Calculated properties

[PBEsol ΔSCF on r2SCAN+rVV10 geometries] Rh(111) (clean surface), O atom (in OH; bonded to H, and to 3 Rh of the surface) of the adsorbed product of the step H2O → OH* + H* (H2O dissociates at a bond to H), coverage 1.01 per nm² (remark: not checked against measurements; the product may have lower forms): core-level O 1s binding-energy shift (relative to O bonded to 2 H in gaseous H2O, after adding the adsorbate-free surface's work function) = -3.23 eV
[r²SCAN] amorphous In-Ga-Zn oxide (In:Ga:Zn = 5:1:3), O atom (neighbours In at 2.08 Å (which has 4 O), In at 2.09 Å (5 O), In at 2.10 Å (6 O); 3.45 Å from the defect) at an O vacancy holding one H (charge 0; as H on metal; the missing O was bonded to 2 In and 2 Zn; nearest metals Zn at 2.0 Å, In at 2.1 Å, In at 2.1 Å, Zn at 3.2 Å and Zn at 3.5 Å) (remark: a learned potential made the glass; it may ionize in a larger cell; this form is never the stable one in HSE06): net s spin on the atom (in its PAW sphere) = 0.005 electrons, net p spin on the atom (in its PAW sphere) = 0.044 electrons
[rev-vdW-DF2] atomic hydrogen on the Ni-terminated (100) surface of δ-Ni₂Si (lattice axes b < a < c), precovered with 15.3 Si atoms per nm², 1.05 nm² cell (remark: this method missed its lab check on clean surfaces): formation energy (against H2(g)) = -0.37 eV, change in adsorption energy from the clean surface (positive if weaker) = -0.10 eV
[LDA on r2SCAN+rVV10 geometries] a shorted capacitor of polar (Pca21) Hf0.5Zr0.5O2 (001) between W(110) electrodes, 8 cation planes thick, ordered alloy, bcc W strained to fit the film, abrupt single-domain model, polarization counted from cubic fluorite, with 1/2 O added for each outermost cation at its top interface, polarized toward the top interface (remark: not checked against measurements): out-of-plane electric field in the film (negative if it opposes the polarization) = -0.2 MV/cm
[LAK on r2SCAN geometries] amorphous In-Ga-Zn-O (In:Ga:Zn = 3:2:1), O atom (bonded to 1 In, 1 Ga and 1 Zn; to 2 In, 1 Ga and 1 Zn without the defect; 3.71 Å from the defect) at interstitial H (charge -1; as a hydroxyl; nearest metals Ga at 2.4 Å, In at 2.7 Å, Ga at 2.8 Å, Ga at 3.0 Å and Ga at 3.0 Å) (remark: such values missed their lab check; a learned potential made the glass; metals trap two of the electrons, and in HSE06 such forms are almost never as stable as charge +1): quadrupole coupling C_Q of ¹⁷O = 3.12 MHz
[PBEsol + non-self-consistent spin-orbit coupling on rescaled r2SCAN geometries] MoP [P-6m2], free-standing 1.11 nm thick (0001) film, 7 atomic layers, both faces Mo-terminated, with 5.5 Cl atoms/nm² adsorbed in an ordered layer on the top face, 300 K, current along [1-100] (remark: not checked against measurements; the adsorbed atoms are so close that they probably repel and overlap): ballistic conductance per width (Fermi level shifted by -0.2 eV) = 10.2 G₀/nm, ballistic conductance per width (Fermi level shifted by -0.1 eV) = 10.5 G₀/nm, ballistic conductance per width (Fermi level shifted by +0.1 eV) = 8.61 G₀/nm, ballistic conductance per width (Fermi level shifted by +0.2 eV) = 8.48 G₀/nm
[GGA-PBEsol] single Ta atom adsorbed on Mo(110) at a biaxial strain of −1.5% (remark: not checked against measurements): hopping diffusion barrier in the easiest direction = 0.511 eV
[rev-vdW-DF2//r2SCAN+rVV10] fluorinated beta-Ga₂O₃(010), 11.6 F/nm², ligand transfer F* + AlCl(CH3)2 → Cl* + AlF(CH3)2, which hands Cl to a top Ga atom (originally bonded to 3 F and 2 O), 1.37 nm² cell (remark: not checked against measurements; the surface is metastable, as it has a lower form): adsorption energy before reaction (negative if bound) = -1.99 eV, reaction energy (from the separated reactants to the adsorbed products, before desorption) = -1.91 eV
[HSE06 + one-dimensional multiphonon theory] MgO [Fm-3m], Sn on Mg's site, net spin 0 μB at charge +2 and 1 μB at charge +1 (remark: one charge is never the lowest (negative U); from an extrapolated curve; near or past the s-wave limit, so it only shows fast capture; such values missed their lab check badly, and real capture can be far faster): direct multiphonon capture cross-section at 300 K (electron capture at charge +2) = 3.6e-12 cm², direct multiphonon capture cross-section at 150 K (electron capture at charge +2) = 7.1e-12 cm², direct multiphonon capture cross-section at 450 K (electron capture at charge +2) = 2.5e-12 cm², direct multiphonon capture coefficient at 300 K (electron capture at charge +2) = 7.1e-05 cm³/s, activation energy of the capture cross-section near 300 K (electron capture at charge +2) = -0.02 eV
[transition-state theory with Eckart tunneling on PW6B95-D3(BJ)//ωB97X-D3(BJ)] vapor-phase conversion of Sn(C₂H₅)(CH₃)₃ and Zn(C₂H₅)₂ into Sn(C₂H₅)₂(CH₃)₂ and Zn(C₂H₅)(CH₃) by exchange of ligands (remark: not checked against measurements): log10 of the rate constant in cm³ molecule⁻¹ s⁻¹ (100 °C, high-pressure limit) = -34.5, log10 of the rate constant in cm³ molecule⁻¹ s⁻¹ (200 °C, high-pressure limit) = -30.6, log10 of the rate constant in cm³ molecule⁻¹ s⁻¹ (300 °C, high-pressure limit) = -28.1, log10 of the rate constant in cm³ molecule⁻¹ s⁻¹ (400 °C, high-pressure limit) = -26.3
[TASK on r2SCAN geometries] Ge-substituted BP (F-43m, B-site dopant fraction 6.25%, dopant concentration 2.7×10²¹ cm⁻³), periodic array of neutral dopants, at the undoped r2SCAN lattice, no spin-orbit coupling (remark: the same calculation in HSE06 missed its lab check): optical effective mass (undoped host with as many electrons in rigid bands) = 0.418 m_e, unscreened plasma energy (undoped host with as many electrons in rigid bands) = 2.97 eV
[PBEsol on r2SCAN geometries] VN (vanadium nitride) [P6̄m2], Mn interstitial defect (remark: not checked against measurements): solution energy (against bulk Mn) = 7.79 eV
[r²SCAN] TiSi₂ (titanium disilicide) [Fddd], vacancy-mediated Ca diffusion, on Si's site, paired with a vacancy of Si, axes a < b < c (remark: not checked against measurements): solute-vacancy binding energy (positive if they attract) = 1.45 eV
[r2SCAN on HSE06 geometries] w-aluminum nitride, pair made of Al-site Be and Al-site Mg, charge -1, spin 1/2, about Cs symmetry, nucleus: N with 4 Al at 1.88 to 1.90 Å, 2.92 Å from the atom with the most spin, mean of 2 alike (remark: the sign means little, as η is near 1): quadrupole coupling eQVzz/h of ¹⁴N = 0.14 MHz
[RPBE on rescaled rev-vdW-DF2 geometries] substitutional H at a site 3.7 Å below the Cu(110) surface, H sits at the side of the vacancy, whose formation is included (remark: the same calculation in rev-vdW-DF2 missed its lab check on pure metals): substitution energy (H taken from gaseous ½ H2, Cu returned to solid Cu) = 1.31 eV
[HSE] oxygen interstitial close to the amorphous HfO₂/amorphous Al₂O₃ interface, 0.1 Å into the amorphous Al2O3 from interface 2, bonded to 1 Al + 2 Hf + 1 O at charge 0, bonded to 1 Al + 2 Hf at charge -2 (remark: one site in one model; a metastable level; not converged with the cell's size; this method missed its lab check): transition level above valence band of amorphous Al2O3 (-1/-2) = 1.17 eV, transition level below conduction band of amorphous Al2O3 (-1/-2) = 4.26 eV
[RPBE//rev-vdW-DF2] dissociation of adsorbed RuF₅ into adsorbed RuF₄ and F on C₂H₅-precovered Ru(0001) (4.9 C₂H₅ per nm²), 1.02 nm² cell (remark: the layer has a lower arrangement that the search missed; the search may have missed a lower arrangement of the layer; any barrier to entering the layer is left out; further bonds break past the saddle): energy of the transition state relative to the gas-phase reactant = -1.92 eV
[r2SCAN-D4/SMD//B3LYP-D4] Ga–N bond breaking in GaCl₂(H₂O)-NHGa(OH)₂(H₂O) (GaN model cluster) by H₂O₂(aq) with its O–O bond retained, 3 further explicit waters, etchant at 1 mol/L, a path on which the metal first binds the new group (remark: this method missed its lab check; the change with temperature is unreliable; the metal has fewer neighbors than in many solids, so may react far more easily than its film; the metal may hold too few waters; ωB97M-V's barriers on metals are below measured ones; forms with a further bridge, which can be much lower, were left out): log10 of the Eyring rate per bond in s⁻¹ (80 °C, 1 mol/L of etchant) = 2.6
[ωB97X-D3(BJ)] transition state for gas-phase oxidative addition of N₂H₄ to Rh(CH₂CHCH₂)(CO) to give Rh(CH₂CHCH₂)(NH₂)₂(CO), singlet path (remark: spin-contaminated): N-N distance (breaking bond) = 1.97 Å, N-N Mayer bond order (breaking bond) = 0.58, Rh-N distance (shorter forming bond) = 2.01 Å, Rh-N Mayer bond order (shorter forming bond) = 0.60, Rh-N distance (longer forming bond) = 2.28 Å, Rh-N Mayer bond order (longer forming bond) = 0.44
[HSE] HfSiO₄ (hafnium silicate) [I4₁/amd], pair made of Si-site Al and a Si-on-Hf antisite, in its lowest form at each charge (remark: the supercell may bias an open shell's anisotropy; not checked against measurements): lowest principal value of the elastic dipole (positive if it expands the crystal) (charge -2, Fermi level at the valence band top) = 6.6 eV, middle principal value of the elastic dipole (positive if it expands the crystal) (charge -2, Fermi level at the valence band top) = 13.1 eV, highest principal value of the elastic dipole (positive if it expands the crystal) (charge -2, Fermi level at the valence band top) = 23.1 eV
[HSE06-D3(BJ)//r2SCAN+rVV10 with a ωB97M-V cluster correction] Ge(100)-(2×1), with one H on each dimer atom, etch step H(g) → H (on the site's neighbour Ge), with the surface's Ge-Ge parted (the first reaction of H• near the Ge-Ge back bond of (*Ge)2GeH2; once the site has reacted with 1 H2), 1.28 nm² cell (remark: not checked against measurements): reaction energy (from the separated reactants to the product) = -0.89 eV
[DD-r2SCAN] α-alumina, pair made of O-site Cl and Al-site Zr, in its lowest form at each charge (remark: the pair may not be bound; not checked against measurements): relaxation volume (charge +2, Fermi level at the valence band top) = 20.9 Å³, relaxation volume (charge +2, Fermi level at the conduction band bottom) = 37.0 Å³, slope of the formation energy with tensile biaxial strain in the (001) plane (charge +2, Fermi level at the valence band top) = -482 meV/%, slope of the formation energy with tensile strain under uniaxial stress along [100] (charge +2, Fermi level at the valence band top, minimum over orientations) = -211 meV/%, slope of the formation energy with tensile strain under uniaxial stress along [100] (charge +2, Fermi level at the valence band top, maximum over orientations) = -145 meV/%
[r2SCAN+rVV10] system of one Ne atom and an unsupported 1H-MoSe₂ monolayer with one vacant Se site in its upper face (remark: r2SCAN+rVV10 missed its lab check on the few such cases measured; new bonds form within the sheet): energy relative to the free gas (in its well within the opening) = 2.26 eV
[r2SCAN+rVV10] pristine InP(110), Cl atom (bonded to Mo; Cl-Mo 2.42 Å) of intact adsorbed MoO2Cl2, coverage 0.68 per nm²: height above the adsorbate-free surface's top heavy atom = 2.5 Å